DFT results

ordered Ga0.5Al0.5As0.5Sb0.5 [No. 160], neutral Al-on-Ga antisite, 28-atom cell, from the pure elements / DFT (PBEsol) / defect formation enthalpy ΔH_f: -0.2 eV
sodium lithium cadmium chloride (Na2Li4CdCl8) [No. 139] / DFT (PBE) / bulk modulus B_0: 24 GPa
Hg3Sb2S2Cl8 [No. 12] / r2SCAN+D3(BJ) (remark: doubtful) / m_h* (harmonic average over directions): 2.516 m_0
Ga5P2As2Sb [Cm], neutral Sb-on-As antisite (site 1 of 2), 30-atom cell / DFT (PBEsol) / average displacement of first-nearest-neighbor atoms away from the defect site: 0.132 Å / maximum displacement of a host atom from its unrelaxed position: 0.184 Å